First-principles data

Within RPBE//rev-vdW-DF2, the reaction TiF* → Ti* + F* on Si-terminated C49-TiSi2(021) (axes a < c < b) (remark: this method puts whole depositions too far uphill) is found to have a ΔrE for separately adsorbed species of 1.05 eV.
Within RPBE//rev-vdW-DF2, the reaction CCHCHCC* → CHCHC* + C2* on Ru(10-15) (remark: not checked against measurements) is found to have a ΔrE for separately adsorbed species of -0.25 eV.
Within rev-vdW-DF2, the step in which surface-bound Al(N(CH3)2)2 and ScCl3 react to leave Al(N(CH3)2)2Cl and ScCl2 bound to the (111) face of Al3Sc terminated by aluminum and scandium (remark: this method puts whole depositions too far uphill) is found to have a ΔrE for separately adsorbed species of 0.58 eV.
the elementary step Rh(CH3)(CO)2* + H* → Rh(CO)2* + CH4* on Rh(111) was studied in rev-vdW-DF2 (remark: this method puts whole depositions too far uphill), where its ΔrE for separately adsorbed species equals -0.08 eV.
The etch step (*Ge)2(*SiF)GeF + H(g) → (*Ge)(*SiF)GeHF + *Ge• (H• breaking the Ge-Ge back bond) on Si0.5Ge0.5(100)-(2×1), with one F on each dimer atom (1.22 nm² cell) was studied in RPBE//r2SCAN+rVV10 (remark: not checked against measurements; its electronic state is in doubt; one random arrangement of the alloy), where its energy change from the separated reactants to the product equals -1.07 eV and its reaction energy from the separated reactants to the product, at the best site found equals -1.19 eV.
Within r2SCAN+rVV10//rev-vdW-DF2, the elementary step *WF5 + *AlH3F → *WHF5 + *AlH2F on the W(110) surface (remark: this method puts whole depositions too far uphill) is found to have a ΔrE for separately adsorbed species of 0.97 eV.
CHCHC* → CCHC* + H* on Ir(211) was studied in RPBE//rev-vdW-DF2 (remark: not checked against measurements), where its ΔrE for separately adsorbed species equals 0.43 eV.
the reaction Al(acac)* → Al* + acac* on Al/Co-terminated CoAl(110) (acac: acetylacetonate) was studied in optB88-vdW//rev-vdW-DF2 (remark: this method puts whole depositions too far uphill), where its ΔrE for separately adsorbed species equals 1.06 eV.
Within r2SCAN+rVV10//rev-vdW-DF2, the reaction Al(N(CH3)2)F2* → AlF2* + N(CH3)2* on Al/Ni-terminated NiAl(110) (remark: this method puts whole depositions too far uphill) is found to have a ΔrE for separately adsorbed species of 0.91 eV.
Within r2SCAN+rVV10//rev-vdW-DF2, the reaction CH3CHCHC* → CH2CHCHC* + H* on Si-terminated NbSi2(10-12) (remark: not checked against measurements) is found to have a ΔrE for separately adsorbed species of 0.24 eV.
Within RPBE//r2SCAN+rVV10, the etch step (*Ge)SiF3 + *Ge-F → *Ge + *Ge + SiF4(g) (SiF4 leaving, with a neighbour's F; once the site has reacted with 2 F2; Ge in place of three of the site's Si neighbours) on Si(100)-(2×1), with one F on each dimer atom (1.18 nm² cell) (remark: r2SCAN+rVV10 missed its lab check on desorption) is found to have a ΔE_rxn (to separated products) of -1.48 eV and an E_des(product) of -0.25 eV.
Within RPBE//rev-vdW-DF2, the reaction Ti(CH3)* → Ti* + CH3* on Al-terminated γ-TiAl(110) (remark: this method puts whole depositions too far uphill; may include the slab's own magnetism) is found to have a ΔrE for separately adsorbed species of 0.56 eV.
Within r2SCAN on r2SCAN+rVV10 geometries, the reaction Si-O + HF → Si-F + H-O of one molecule with one Si-O bond in Zn2SiO4 in non-crystalline form (for cleavage of one typical Si–O bond of length 1.65 Å, Si center bound to 4 O, departing O bound to 1 Si and 2 Zn, angles at O of 117° and 134° to the bond) (remark: the same calculation in r2SCAN+rVV10 missed its lab check on reaction energies; a learned potential made the glass; other bonds change too; the search is unsure in glasses with a metal) is found to have a reaction energy ΔE referenced to the isolated molecule and the bare glass, negative if favorable of 0.04 eV.
Within rev-vdW-DF2, the reaction SiH2OC(CH3)(CHC(CH3)(O))* → acac* + SiH2* on Mo(111) (acac: acetylacetonate) (remark: not checked against measurements) is found to have a ΔrE for separately adsorbed species of -0.43 eV.
the surface reaction Ta(C2H5)Cl4* + H* → TaCl4* + C2H6* on the Al-terminated Al3Ta(110) surface was studied in RPBE//rev-vdW-DF2 (remark: this method puts whole depositions too far uphill; the program warned about an electronic state), where its ΔrE for separately adsorbed species equals -1.67 eV.
the reaction CH2NH2* → CH2NH* + H* on Si-terminated IrSi(011) (axes b < a < c) was studied in optB88-vdW//rev-vdW-DF2 (remark: not checked against measurements), where its ΔrE for separately adsorbed species equals 0.13 eV.